Calculated properties

| Compound | Space group | Case | Theory | Remark | Defect formation energy [eV] |
|---|---|---|---|---|---|
| GeSi6C | Pmm2 | neutral vacancy on the carbon sublattice (V(C)), vs. pure elements, 32 atoms/cell | LDA | doubtful: it includes the strain energy of another functional's geometry | 0.25 |